First-principles data

V2CrS6 (P-31m) / r2SCAN+SOC (remark: doubtful: it includes the strain energy of another functional's geometry) / E$_{mix}$ (ref. VS$_2$ and CrS$_2$, both P$\bar{3}$m1): -0.535 meV/atom